First-principles data

Q: What does DFT-LDA give for a Cl-for-S substitution (site 4 of 5) in Mo2W2S5Se3 (P3m1) (substituted fraction x = 1/15) (remark: doubtful: it includes the strain energy of another functional's geometry)?
A: The substitutional energy is 1.40 eV.